Task: estimate the optB88-vdW result for Mo4Rh8Co3Ni (Cm).
Answer: net spin moment 0.13 μB/atom

Task: estimate the PBEsol+SOC result for Dy2CuGa (P4/mmm) (-2.25% uniaxial strain along [001]) (remark: not the ground state).
Answer: net spin moment 2.29 μB/atom

Task: estimate the PBEsol result for Cs3RbIr2Cl2Br10 (Pmm2).
Answer: net spin moment 0.11 μB/atom

Task: estimate the TM result for MnPtFe6 (P-6m2).
Answer: net spin moment 2.56 μB/atom

Q: What does r2SCAN give for Mg3CoO6 (R-3)?
A: The net spin moment is 0.30 μB/atom.

Q: What does mBJ give for Ba3HfMn2O9 (P-3m1) (+3% shear strain between [0001] and [11-20])?
A: The net spin moment is 0.00 μB/atom.

Q: What does PBEsol give for Ba2CuFeO3S (P4/nmm)?
A: The net spin moment is 0.56 μB/atom.

Task: estimate the AM05 result for NaFe2Sb2 (I4/mmm) (+1.6% uniaxial strain along [100]).
Answer: net spin moment 0.82 μB/atom

Task: estimate the PBEsol result for Sc2RuAlO6 (R-3).
Answer: net spin moment 0.10 μB/atom

Q: What does PBEsol give for CoNiCu (P3m1)?
A: The net spin moment is 0.69 μB/atom.

Task: estimate the HSE06 result for η-manganese(II) nitride (I4/mmm) (spins ferromagnetic).
Answer: net spin moment 2.34 μB/atom

Task: estimate the LDA result for MnFeSn (Pnma).
Answer: net spin moment 1.55 μB/atom